First-principles data

GeMoSi in Cmcm / PBE (remark: doubtful: it includes the strain energy of another functional's geometry) / formation energy -0.26 eV per atom
AlIn$_{2}$Sb$_{3}$ in P3m1 / PET-OMat-S (machine-learned potential) / formation energy -0.11 eV per atom